DFT results

| compound | system | method | remark | reaction energy of the ligand's uptake [eV] |
|---|---|---|---|---|
| F-terminated m-HfO2(-111) (18.3 F nm⁻²) | reaction HfBr3* + F* + SiBr4(g) → HfBr4* + SiFBr3(g) at a top Hf atom (originally bonded to already come out onto the surface, 6.3 Å from its site, and has 6 F), after surface restructuring, in a cell of 1.31 nm² | rev-vdW-DF2//r²SCAN+rVV10 | not checked against measurements; a state may be metastable; the surface has many rebuilt forms, and lower ones may exist; the surface is metastable, as it has a lower form | 0.04 |
| NiCl2 (10-14) with one NiCl2 unit added | reaction Ni(CH3)* + Cl* + CH4(g) → Ni(CH3)2* + HCl(g) at the added Ni atom (originally bonded to 4 Cl), A = 1.44 nm² per surface cell | r²SCAN+rVV10 | not checked against measurements; another spin state is close in energy | 1.41 |
| five-coordinate site of α-AlF3(01-12) | reaction Al(CH3)* + F* + CH4(g) → Al(CH3)2* + HF(g) at a top Al atom (originally bonded to 5 F), A = 1.92 nm² per surface cell | HSE06-D3(BJ)//r²SCAN+rVV10 | not checked against measurements; a state may be metastable | 3.01 |
| a-HfO2 with 6.7 F/nm² | reaction Hf* + F* + Ga(NMe2)3(g) → Hf(NMe2)* + GaF(NMe2)2(g) at a top Hf atom (originally bonded to 5 F and 1 O), A = 1.19 nm² per surface cell | r²SCAN+rVV10 | not checked against measurements; one patch of a glass that a learned potential made; the surface is metastable, as it has a lower form | 0.04 |
| ScF3(100) surface at a six-coordinate site | reaction Sc(acac)2* + F* + Sn(acac)2(g) → Sc(acac)3* + SnF(acac)(g) at a top Sc atom (originally bonded to 6 F), A = 1.62 nm² per surface cell | rev-vdW-DF2//r²SCAN+rVV10 | not checked against measurements; a state may be metastable; crowded by its periodic images | 1.06 |
| HfF4(100) | reaction Hf(C2H5)3* + F* + C2H6(g) → Hf(C2H5)4* + HF(g) at a top Hf atom (originally bonded to 6 F), A = 1.52 nm² per surface cell | r²SCAN+rVV10 | not checked against measurements | 4.42 |
| MgCl2(10-14) | reaction Mg(THF)* + THF(g) → Mg(THF)2* at a top Mg atom (originally bonded to 5 Cl), A = 1.56 nm² per surface cell | ωB97M-V//r²SCAN+rVV10 | not checked against measurements; a state may be metastable | -0.49 |
| β-Si3N4(0001) surface terminated with 6.0 F and 6.0 NH per nm² | reaction Si* + F* + HI(g) → SiI* + HF(g) at a top Si atom (originally bonded to 3 N and 1 F), A = 1.50 nm² per surface cell | RPBE//r²SCAN+rVV10 | not checked against measurements | 0.98 |